trigonal PtTiTe₃S in P3m1 by rVV10 -> lowest q = 0 optical phonon frequency ν_opt (minus sign if imaginary) 28.77 cm^-1